Calculated properties

formula, system, method, remark, segregation energy from substitutional solution in bulk copper (negative when the solute is bound) [eV]
P solute in the Σ19 (331)/[1-10] symmetrical tilt grain boundary of fcc Cu, "on the Cu site under the strongest compression, 1 solute/1.11 nm²", r²SCAN, this method missed its lab check, -0.08